Computed values

Task: estimate the r2SCAN meta-GGA result for Zr$_4$Co$_4$BiSb$_3$ [P$\bar{4}$3m] (remark: doubtful: it includes the strain energy of another functional's geometry).
Answer: excess enthalpy over a mechanical mixture of F$\bar{4}$3m ZrCoBi and F$\bar{4}$3m ZrCoSb 2.622 meV/atom

Task: estimate the DFT-LDA result for Zr$_4$Co$_4$Bi$_3$Sb [P$\bar{4}$3m] (remark: doubtful: it includes the strain energy of another functional's geometry).
Answer: excess enthalpy over a mechanical mixture of F$\bar{4}$3m ZrCoBi and F$\bar{4}$3m ZrCoSb 2.247 meV/atom